DFT results

Calculations on low-density a-InGaZnO4 (4.75 g/cm³) with interstitial O with HISS (remark: a learned potential made the glass; not checked against measurements; it may sooner change its charge at most sites; a lower hop is often missed) yield a standard deviation over sites of the lowest single-hop barrier (charge 0, the O-O bond passes to another pair of O) of 0.18 eV. With HSE06 (relaxed in HSE06), we obtain for interstitial H in amorphous SnO2 (remark: a learned potential made the glass; not checked against measurements; only 6 of 18 sites gave a value; in r2SCAN it would probably ionise first at some sites) a site-to-site standard deviation of the lowest H hopping barrier, metal-to-metal hops, q = -1 of 0.73 eV.